formula	symmetry	system	theory	remark	result
bare Mo(110)	-	MoCl5 adsorbed on a full inhibitor layer of C6H6 (bound by C6H6 → C6H5* + ½ H2; 2.6 per nm²), 1.54 nm² cell	r²SCAN+rVV10	not checked against measurements; the adsorbed precursor is ionized, so this holds only at about one per cell	molecular adsorption energy (negative if bound) -1.92 eV
hydroxylated monoclinic ZrO2(-111), with 4.5 bridging OH per nm²	-	reaction O-H* + ZrCp(NMe2)3 → O-Zr(NMe2)3* + CpH (first ligand exchange), 1.33 nm² cell	RPBE//r²SCAN+rVV10	not checked against measurements; a more strongly bound state lies off this path	E_ads of the unreacted molecule (negative = bound) 1.26 eV
MgCd	Pmma	r2SCAN structure, axes b < a < c	r²SCAN + Boltzmann transport with a constant mean free path	not checked against measurements	transverse orbital magnetoresistance Δρ/ρ at Bλ = 100 T nm (averaged over three axes) 3.6 %; transverse orbital magnetoresistance Δρ/ρ at Bλ = 1000 T nm (averaged over three axes) 81 %; orbital Δρ_∥/ρ_0 averaged over three axes at Bℓ = 100 T·nm 1.6 %; orbital Δρ_∥/ρ_0 averaged over three axes at Bℓ = 1000 T·nm 33 %
InGaZnO4 (R3m) with Ti on 11.1% of the Ga sites (1.4×10²¹ cm⁻³)	-	crystal with Ga and Zn in separate layers, periodic array of neutral dopants, at the undoped r2SCAN lattice, no spin-orbit coupling	HSE06 on r²SCAN geometries	not checked against measurements	E_F − E_C (rigid-band approximation, undoped host at the same electron concentration) 1.329 eV; rigid-band DOS at E_F of the host at the same n-type carrier concentration 2e+21 per eV per cm³
bare Si(100) p(2×2) surface with tilted dimers	-	Si atom (bonded to H and 3 N) of intact adsorbed SiH(NMe2)3, coverage 0.85 per nm²	HSE06 ΔSCF on r²SCAN+rVV10 geometries	not checked against measurements; at best metastable, as a reacted form is lower	core-level Si 2p3/2 binding-energy shift (relative to Si bonded to H and 3 N in gaseous SiH(NMe2)3) 1.92 eV
rock salt Al0.83Sc0.17N with Lu on 2.08% of the cation sites	-	stress-free, one quasi-random Al39Sc8LuN48 cell	r²SCAN	the same calculation in r2SCAN+rVV10 missed its lab check	relative energy with respect to the wurtzite phase 256.7 meV per formula unit
gas-phase bond cleavage in SeHBr⁻ yielding SeBr + H⁻	-	-	ωB97M-V//ωB97X-D3(BJ)	not checked against measurements	0 K dissociation energy 4.02 eV
SiICH2CHCH2(ads) on CoSi2(111) with Si termination	-	-	rev-vdW-DF2	-	net adsorbate charge (Bader partitioning of the electron density) -0.83 e; ΔWF on adsorption, 1.12 nm² per adsorbate -0.47 eV; highest adsorbate normal-mode frequency (harmonic approximation) 2984 cm-1
C11b MoSi2 with S substituted on Si sites at the (114)[1-10] symmetric tilt grain boundary	-	substituting for Si 2.0 Å from the boundary plane, one solute atom per 0.81 nm²	r²SCAN	not checked against measurements	ΔE_seg from a substitutional site in bulk MoSi2 (negative = attractive) -1.03 eV
a-In–Ga–Zn–O with cation ratio In:Ga:Zn = 3:1:2	-	Ga atom (bonded to 4 O; 2.84 Å from the defect) at an O vacancy holding one H (charge +1; as H on metal; the missing O was bonded to 3 In and 1 Ga; nearest metals In at 2.0 Å, In at 2.2 Å, In at 2.3 Å, Ga at 2.8 Å and Zn at 3.2 Å)	r²SCAN	such values missed their lab check; a learned potential made the glass	C_Q(⁷¹Ga) 27.4 MHz; electric field gradient asymmetry parameter 0.43
Pt3Ge	I4/mcm	r2SCAN structure	r²SCAN + Boltzmann transport with a constant mean free path	this method missed its lab check; the lattice has imaginary phonons at 295 K in one or more functionals; the bands' parts of the mean Hall coefficient nearly cancel, so unequal scattering could change even its sign	ordinary low-field Hall coefficient R_H for B ∥ a at 295 K (negative for electrons) 10.4 ×10⁻¹⁰ m³/C; weak-field ordinary Hall constant at 295 K for a c-axis field (positive if hole-like) -33.2 ×10⁻¹⁰ m³/C; 295 K ordinary Hall coeff. (low field, avg. over directions, − for electrons, + for holes) -4.13 ×10⁻¹⁰ m³/C
Sn at the Mo(110)/α-quartz SiO2(0001) coincidence interface with O-terminated SiO2	-	one solute atom per 1.19 nm², matched at 17:6 surface cells, rotated by 4.7°, SiO2 strained by -0.9% and -4.3%	r²SCAN	not checked against measurements; an idealized interface, with no sites tried inside the SiO2; the partner has distorted	E_seg at the most favorable segregation site, relative to a substitutional site in bulk Mo (negative if bound) -0.70 eV
gas-phase ligand exchange Cu(P(CH3)3)Cp + AlH3 → CuH(P(CH3)3) + AlH2Cp	-	-	PBE0-D3(BJ) on a saddle from the learned potential OrbMol-v2	not checked against measurements; DFT didn't confirm this saddle	TS electronic energy relative to the isolated reactants (singlet surface, step 1 of 2) -70.7 kJ mol⁻¹
substitutional Cl on the Al site at the RuAl(110)/Ti(0001) coincidence interface	-	one solute atom per 1.26 nm², matched at 10:18 surface cells, rotated by 5.3°, Ti strained by -2.2% and -4.2%	RPBE	the same calculation in r2SCAN missed its lab check; an idealized interface, with no sites tried inside the Ti; the conductor would break within itself first	Rice-Wang change in work of separation per solute atom, solute on the RuAl fracture surface (negative if embrittling) -2.29 eV
Si52N56H16 supercell representing Si-rich amorphous SiN:H with 13 at% H	-	reaction Si-N + NH3 → Si-NH2 + H-N of one molecule with one Si-N bond, at one 1.75 Å bond picked for a low transition state, with the attacked Si bonded to 3 N and 1 Si, and the leaving N to 1 H and 2 Si at angles of 109° and 123° to the bond	rev-vdW-DF2 on r²SCAN+rVV10 geometries	the same calculation in r2SCAN+rVV10 missed its lab check on reaction energies; the glass is a bond-switching model; the attacked bond doesn't fully break	energy change on reaction, starting from the free gas and the gas-free glass (negative when favoured) -0.34 eV
IGZO	P2/m	Zn on the In site, Ga and Zn ordered in rows, charge 0, spin 1/2, on the In site with 6 O at a mean 2.19 Å, about C2h symmetry, nucleus: Ga with 5 O at 1.87 to 2.17 Å, 3.89 Å from the atom with the most spin, mean of 2 alike	HSE	-	C_Q(⁶⁹Ga) 8.37 MHz; asymmetry parameter η 0.51; site spin magnetisation (Voronoi-cell integration) 0.000 electrons